First-principles data

a collision-limit estimate on ωB97M(2)//PBE0-D3(BJ) predicts that the gas-phase reaction BH2(CF3) → BH(CF3) + H (remark: not checked against measurements) has a log10 k∞ (s⁻¹), upper bound, 200 °C of -32.7, a log10 k∞ (s⁻¹), upper bound, 300 °C of -24.1 and a log10 k∞ (s⁻¹), upper bound, 400 °C of -18.0.
a collision-limit estimate on PBE0-D3(BJ) predicts that the gas-phase reaction Mn(iPr-amd)2 → Mn(iPr-amd) + iPr-amd (iPr-amd: N,N'-diisopropylacetamidinato) (remark: not checked against measurements) has a log10 k∞ (s⁻¹), upper bound, 200 °C of -21.9, a log10 k∞ (s⁻¹), upper bound, 300 °C of -14.4 and a log10 k∞ (s⁻¹), upper bound, 400 °C of -9.2.
a collision-limit estimate on ωB97M(2)//PBE0-D3(BJ) gives the gas-phase reaction ZnCl2 → ZnCl + Cl (remark: not checked against measurements) a log10 k∞ (s⁻¹), upper bound, 200 °C of -30.2, a log10 k∞ (s⁻¹), upper bound, 300 °C of -22.0 and a log10 k∞ (s⁻¹), upper bound, 400 °C of -16.2.
a collision-limit estimate on ωB97M(2)//PBE0-D3(BJ) gives the gas-phase reaction Pt(CO)3(PH3) → Pt(CO)2(PH3) + CO (remark: not checked against measurements; at the collision or kT/h limit) a log10 k∞ (s⁻¹), upper bound, 400 °C of 13.1.